Tl₂Pd₃Se₄ [Fmmm], Mg at the Tl position, 1 in every 8 substituted by optPBE-vdW -> computed energy separation between the highest filled and lowest empty states 0.000 eV
stannite-type Cu₂HgSnTe₄, Co at the Sn position, 1 in every 4 substituted by HSE06 (remark: doubtful: the moment doesn't fit the electron count, so bands are partly filled on this k-mesh) -> computed energy separation between the highest filled and lowest empty states 0.000 eV, M_tot per cell 2.75 μB, maximum local spin moment 2.422 μB